Q: What does r2SCAN on r2SCAN+rVV10 geometries give for an Al atom (in C4H10Al; bonded to 2 C, and to 2 O of the surface) of reacted AlEt3 (split into C4H10Al (on Hf and O) and C2H5 (on Hf)) on bare (001) surface of monoclinic HfO2 (coverage 0.95 per nm²) (remark: the surface is metastable, as it has a lower form; other products may be lower)?
A: The Bader charge on Al in the ground state is 2.36 e, the final-state Bader charge of Al, including the core-hole charge is 2.53 e and the Bader electrons gained by the adsorbate upon core-hole creation (overestimates the charge transfer) is 0.30.

Q: What does r2SCAN on r2SCAN+rVV10 geometries give for an Al atom (in CH3AlCl; bonded to C and Cl, and to N and Ti of the surface) of the adsorbed product of the step AlMe2Cl → AlMeCl* + Me* on bare (100) face of TiN (coverage 0.86 per nm²) (remark: the program warned about the relaxation's electronic state; the product may have lower forms)?
A: The Bader charge on Al in the ground state is 1.66 e, the final-state Bader charge of Al, including the core-hole charge is 1.39 e and the Bader electrons gained by the adsorbate upon core-hole creation (overestimates the charge transfer) is 1.02.

Task: estimate the r2SCAN on r2SCAN+rVV10 geometries result for a surface Al atom (bonded to 3 N, and to C of the adsorbate; 1.7 Å below the adsorbate-free surface's top heavy atom) beside intact adsorbed AlMe2Cl on AlN(0001) with 0.75 F per top-layer Al atom (coverage 1.00 per nm²) (remark: the slab has an unscreened polarization field; at best metastable, as a reacted form is lower; a bond of the surface opens).
Answer: Bader charge on Al in the ground state 2.38 e and final-state Bader charge of Al, including the core-hole charge 2.58 e

Q: What does DFT-r2SCAN give for the (C_{O}–Ca_{Al}) defect complex in alpha-aluminum oxide (space group R-3c) (charge +1)?
A: The Bader charge of one Al atom 2.2 Å from the defect center is 2.44 e, the Bader charge of one O atom 2.2 Å from the defect center is -1.35 e, the Bader charge of one Al atom 2.4 Å from the defect center is 2.44 e, the Bader charge of one O atom 2.5 Å from the defect center is -1.64 e, the Bader charge of one Al atom 2.6 Å from the defect center is 2.47 e and the Bader charge of one O atom 2.6 Å from the defect center is -1.38 e.

Q: What does DFT-r2SCAN give for the (Al_{Si}–Ti_{Hf}) defect complex in zircon-type hafnium orthosilicate (charge -1, atom: Al with 4 O at 1.72 to 1.75 Å, part of the defect)?
A: The ground-state Bader charge of Al is 2.46 e.

Task: estimate the DFT-r2SCAN result for the (Al_{Y}–Si_{Y}) defect complex in C-type yttria (charge +1, on the Y site with 6 O at 2.28 Å and the Y site with 6 O at 2.25 to 2.33 Å, atom: Al with 5 O at 1.84 to 2.07 Å, part of the defect).
Answer: ground-state Bader charge of Al 2.49 e

Task: estimate the r2SCAN on r2SCAN+rVV10 geometries result for a surface Al atom (bonded to 6 Ni and 3 Al, and to Cl of the adsorbate; 0.1 Å above the adsorbate-free surface's top heavy atom) beside intact adsorbed WOCl4 on bare NiAl(110) (coverage 1.08 per nm²) (remark: partly dissociated, with a bond stretched by over 18%).
Answer: Bader charge on Al in the ground state 1.73 e and final-state Bader charge of Al, including the core-hole charge 0.29 e

Task: estimate the DFT-r2SCAN result for Al on Si's site in IrSi (space group Pnma).
Answer: net Bader charge of aluminum 2.19 e, magnetic moment on the Al atom 0 Bohr magnetons, defect relaxation volume 1.7 Å3, d_min(Al-Ir) 2.50 Å and d_min(Al-Si) 2.71 Å

Task: estimate the DFT-r2SCAN result for the (Al_{Si}–C_{N}) defect complex in sinoite (disilicon dinitride oxide) (charge 0, atom: Al with 1 O at 1.69 Å, 2 N at 1.81 to 1.83 Å and 1 C at 1.96 Å, part of the defect).
Answer: ground-state Bader charge of Al 2.42 e

Task: estimate the r2SCAN on r2SCAN+rVV10 geometries result for an Al atom (in CH3Al; bonded to C, and to 3 Al of the surface) of the adsorbed product of the step AlMe2* → AlMe* + Me* (earlier: AlMe3 monomer dissociates at its bond to Me) on clean (111) surface of aluminum (coverage 0.91 per nm²) (remark: the product may have lower forms).
Answer: Bader charge on Al in the ground state 0.88 e, final-state Bader charge of Al, including the core-hole charge -0.52 e and Bader electrons gained by the adsorbate upon core-hole creation (overestimates the charge transfer) 2.23

Task: estimate the r2SCAN on r2SCAN+rVV10 geometries result for an Al atom (bonded to O and 2 C, and to O of the surface) of intact adsorbed AlMe2(OiPr) on bare (-111) surface of monoclinic ZrO2 (coverage 0.75 per nm²).
Answer: Bader charge on Al in the ground state 2.36 e, final-state Bader charge of Al, including the core-hole charge 2.57 e and Bader electrons gained by the adsorbate upon core-hole creation (overestimates the charge transfer) 0.21

Q: What does r2SCAN on r2SCAN+rVV10 geometries give for an Al atom (in C4H10AlO; bonded to O and C, and to 2 Ir of the surface) of the adsorbed product of the step AlMe2(OiPr) → AlMe(OiPr)* + Me* on clean (111) surface of iridium (coverage 0.98 per nm²) (remark: the product may have lower forms)?
A: The Bader charge on Al in the ground state is 2.21 e, the final-state Bader charge of Al, including the core-hole charge is 1.74 e and the Bader electrons gained by the adsorbate upon core-hole creation (overestimates the charge transfer) is 1.31.

Q: What does DFT-r2SCAN give for Al hopping between interstitial positions in trinickel silicide (space group Pm-3m)?
A: The net Bader charge of the Al atom in the transition state is 2.11 e, the Al magnetic moment at the saddle point is 0 Bohr magnetons, the defect relaxation volume in the saddle-point configuration is 23.0 Å3, the d_min(Al-Ni) at the TS is 2.10 Å and the d_min(Al-Si) at the TS is 2.33 Å.

Task: estimate the r2SCAN on r2SCAN+rVV10 geometries result for an Al atom (in AlCl; bonded to Cl, and to 3 O of the surface) of the adsorbed product of the step O-H* + O-AlMeCl* → (O)2AlCl* + CH4 (earlier: AlMe2Cl monomer binds at O-H and loses Me as CH4) on hydroxylated (0001) surface of hexagonal La2O3 with 10.0 OH groups per nm² (coverage 0.83 per nm²) (remark: one of several forms of this termination; the surface is metastable, as it has a lower form; the product may have lower forms; a little less sure, as it converged slowly).
Answer: final-state Bader charge of Al, including the core-hole charge 2.80 e and Bader electrons gained by the adsorbate upon core-hole creation (overestimates the charge transfer) 0.44